When Pt1 S1 Se3 Ti1 in C2/m is calculated with rev-vdW-DF2, the calculated density is 6.650 g/cm^3, the average nearest-neighbour interatomic distance is 2.435 Å, the lattice parameter a is 24.66 Å, the b is 3.588 Å, the unit cell dimension c is 5.953 Å and the conventional unit-cell parameter β is 103.9 °.
We ran PBE+D3(BJ) on ordered CdTe0.75Se0.25 in P-43m and found that its theoretical bandgap energy is 0.59 eV.